First-principles data

Q: What does r2SCAN give for AgMgF6 (space group P-1, No. 2)?
A: The mean Bader basin volume V_Bader of Ag is 10.9 Å^3, the mean Bader basin volume V_Bader of Mg is 4.6 Å^3 and the mean Bader basin volume V_Bader of F is 13.9 Å^3.

Q: What does r2SCAN give for Sm3Zn11 (space group Immm)?
A: The mean Bader basin volume V_Bader of Sm is 19.1 Å^3 and the mean Bader basin volume V_Bader of Zn is 17.6 Å^3.

Task: estimate the r²SCAN+rVV10 result for BaSm2Se4 (space group Pnma, No. 62).
Answer: mean Bader basin volume V_Bader of Ba 27.0 Å^3, mean Bader basin volume V_Bader of Sm 18.7 Å^3 and mean Bader basin volume V_Bader of Se 36.0 Å^3

Q: What does r2SCAN give for Li5Hg3 (space group Cmmm, No. 65)?
A: The mean Bader basin volume V_Bader of Li is 3.8 Å^3 and the mean Bader basin volume V_Bader of Hg is 40.2 Å^3.

Q: What does r2SCAN give for Pd8In2Bi (space group P4/mmm)?
A: The mean Bader basin volume V_Bader of Pd is 17.3 Å^3, the mean Bader basin volume V_Bader of In is 14.6 Å^3 and the mean Bader basin volume V_Bader of Bi is 21.8 Å^3.

Task: estimate the r²SCAN+rVV10 result for La5AsSe4 (space group I4/mmm, No. 139).
Answer: mean Bader basin volume V_Bader of La 23.4 Å^3, mean Bader basin volume V_Bader of As 34.8 Å^3 and mean Bader basin volume V_Bader of Se 33.0 Å^3

Q: What does r2SCAN give for ScZr3O (space group Pm-3m, No. 221)?
A: The mean Bader basin volume V_Bader of Sc is 13.2 Å^3, the mean Bader basin volume V_Bader of Zr is 23.5 Å^3 and the mean Bader basin volume V_Bader of O is 10.5 Å^3.

Q: What does r²SCAN+rVV10 give for PdTeIBr (space group P-1, No. 2)?
A: The mean Bader basin volume V_Bader of Pd is 18.7 Å^3, the mean Bader basin volume V_Bader of Te is 26.1 Å^3, the mean Bader basin volume V_Bader of I is 35.7 Å^3 and the mean Bader basin volume V_Bader of Br is 35.3 Å^3.

Task: estimate the r2SCAN result for SrAg2Ga2 (space group I4/mmm).
Answer: mean Bader basin volume V_Bader of Sr 20.0 Å^3, mean Bader basin volume V_Bader of Ag 25.3 Å^3 and mean Bader basin volume V_Bader of Ga 20.2 Å^3

Task: estimate the r²SCAN+rVV10 result for La6AsTe5 (space group C2/m, No. 12).
Answer: mean Bader basin volume V_Bader of La 24.6 Å^3, mean Bader basin volume V_Bader of As 36.2 Å^3 and mean Bader basin volume V_Bader of Te 42.6 Å^3

Task: estimate the r2SCAN result for Fr3Au4 (space group Cmcm).
Answer: mean Bader basin volume V_Bader of Fr 40.5 Å^3 and mean Bader basin volume V_Bader of Au 31.2 Å^3

Task: estimate the r2SCAN result for CdHf2TeO8 (space group Cmmm).
Answer: mean Bader basin volume V_Bader of Cd 13.7 Å^3, mean Bader basin volume V_Bader of Hf 10.3 Å^3, mean Bader basin volume V_Bader of Te 8.3 Å^3 and mean Bader basin volume V_Bader of O 13.4 Å^3

Task: estimate the r2SCAN result for CaYRhGe2 (space group C2/m, No. 12).
Answer: mean Bader basin volume V_Bader of Ca 14.6 Å^3, mean Bader basin volume V_Bader of Y 16.1 Å^3, mean Bader basin volume V_Bader of Rh 22.6 Å^3 and mean Bader basin volume V_Bader of Ge 26.0 Å^3

Q: What does r2SCAN give for Ni4PdAu (space group F-43m, No. 216)?
A: The mean Bader basin volume V_Bader of Ni is 10.4 Å^3, the mean Bader basin volume V_Bader of Pd is 15.2 Å^3 and the mean Bader basin volume V_Bader of Au is 17.3 Å^3.

Task: estimate the r2SCAN result for Ti4Mo3Zn (space group Pmmm, No. 47).
Answer: mean Bader basin volume V_Bader of Ti 10.8 Å^3, mean Bader basin volume V_Bader of Mo 21.3 Å^3 and mean Bader basin volume V_Bader of Zn 18.3 Å^3

Task: estimate the r2SCAN result for ScNi2Si (space group P63/mmc, No. 194).
Answer: mean Bader basin volume V_Bader of Sc 10.2 Å^3, mean Bader basin volume V_Bader of Ni 14.6 Å^3 and mean Bader basin volume V_Bader of Si 15.0 Å^3